DFT results

Formula & Space group & Functional & Computed E_gap [eV] \\
\hline
monoclinic sodium calcium tungsten oxide Na3Ca2WO6 & C2/m & r2SCAN+U & 1.87 \\
Ag3Mg2SnS6 & C2/m & DFT-r2SCAN & 0.00 \\